## monoclinic As2Se3 [P21/c], Al on As's site, on the 4e site with 3 Se neighbours at a mean 2.42 Å
HSE06 results
Al–Se nearest-neighbour bond length for charge 0: 2.36 Å
distance of the Al atom from the lattice site, charge 0: 0.53 Å
Al–Se nearest-neighbour bond length for charge -2: 2.37 Å
distance of the Al atom from the lattice site, charge -2: 0.25 Å

## hexagonal CdSe, interstitial Al (Al_{i})
DD-RSH-CAM results
remark: the guest may have taken a host atom's site; this charge state isn't settled
Al–Se nearest-neighbour bond length for charge +3: 2.38 Å
Al–Se nearest-neighbour bond length for charge +1: 2.41 Å